Formula, Theory, Remark, Mo-Cl bond length within the adsorbate [Å]
Mo((CH3)3CN)2Cl adsorbed on Mo(110), rev-vdW-DF2, "some starts fell apart, so it may be short-lived", 2.62